Task: estimate the HSE06 on r²SCAN geometries result for an O atom (bonded to 2 In and 2 Zn at 1.91 to 2.21 Å) in amorphous In-Ga-Zn-O (In:Ga:Zn = 10:1:1) (undefected host, quenched structure no. 2) (remark: such values missed their lab check; a learned potential made the glass).
Answer: ¹⁷O quadrupole coupling constant (C_Q) 2.99 MHz

Q: What does scalar-relativistic r²SCAN give for a neutral Ne atom interacting with a neutral K atom in vacuum (most stable electronic state found, plus sign indicates excess positive charge on the K side)?
A: The μ at 0.4 Å separation is 0.31 D, the μ at 0.45 Å separation is 0.24 D, the μ at 0.5 Å separation is 1.01 D, the μ at 0.6 Å separation is 1.33 D, the μ at 0.7 Å separation is 1.75 D and the μ at 0.8 Å separation is 1.97 D.

Q: What does r²SCAN+rVV10 give for a full inhibitor layer of (diethylamino)trimethylsilane (bound by SiMe3(NEt2) + H* → SiC3H9* + C4H11N) on amorphous SiO2 with 4.1 OH per nm² (1.45 nm² cell, 2.8 molecules per nm²) (remark: this method missed its lab check on layers' densities and losses; one patch of a glass that a learned potential made; the slab has a lower form)?
A: The average reaction energy per molecule is -0.94 eV and the ΔE for re-adding the most weakly bound molecule to the layer is -0.71 eV.

Q: What does DFT (r2SCAN) give for an O atom (bonded to 1 In, 1 Ga and 1 Zn; 3.19 Å from the defect) at an O vacancy holding two H (charge +2; as one H on metal and a hydroxyl; the missing O was bonded to 2 In and 1 Zn; nearest metals In at 1.9 Å, Zn at 2.3 Å, In at 2.6 Å, Ga at 2.9 Å and Ga at 3.3 Å) in amorphous In-Ga-Zn-O (In:Ga:Zn = 3:2:1) (remark: not checked against measurements; a learned potential made the glass; without the cell's charged background, about 0.2 eV higher per unit of positive charge; with the core hole its sign may differ)?
A: The O 1s BE shift (initial state only) vs. mean O BE of the defect-free film is -0.23 eV and the change in the atom's initial-state O 1s binding energy on introducing the defect is 0.17 eV.

Q: What does r²SCAN with spin–orbit coupling + Boltzmann transport with a constant mean free path give for Sc3TlC (space group Pm-3m) (r2SCAN structure) (remark: not checked against measurements; its Fermi surface is small, so slight doping could change this greatly)?
A: The transverse ordinary magnetoresistance Δρ/ρ_0 (three-axis mean, B × mean free path = 100 T·nm) is 5.9 %, the transverse ordinary magnetoresistance Δρ/ρ_0 (three-axis mean, B × mean free path = 1000 T·nm) is 190 %, the orbital magnetoresistance with field parallel to current (average of three axes, B times mean free path = 100 T nm) is 2.8 % and the orbital magnetoresistance with field parallel to current (average of three axes, B times mean free path = 1000 T nm) is 18 %.

Task: estimate the optB88-vdW//rev-vdW-DF2 result for the reaction cyclo[CCHCHCHCH]* → CHCHCHCHC* on Si-terminated PtSi(011) (axes b < a < c) (remark: the same calculation in rev-vdW-DF2 missed its lab check).
Answer: reaction barrier measured from the adsorbed reactant 2.06 eV

Task: estimate the DFT (r2SCAN) result for a K_Si center in diamond cubic silicon (space group Fd-3m).
Answer: distance between K and its nearest neighbor Si in the 0 charge state 2.77 Å, K off-site displacement, q = 0 1.29 Å, distance between K and its nearest neighbor Si in the -1 charge state 2.77 Å and K off-site displacement, q = -1 1.31 Å

Task: estimate the r²SCAN+rVV10 result for SiMe3(NHSiMe3) adsorbed on fluorinated monoclinic HfO2(-111), with 18.3 F per nm² (adsorbed without dissociation, 0.76/nm²) (remark: not checked against measurements; the surface is metastable, as it has a lower form; a bond of the surface opens).
Answer: adsorption energy E_ads (negative = exothermic) -0.73 eV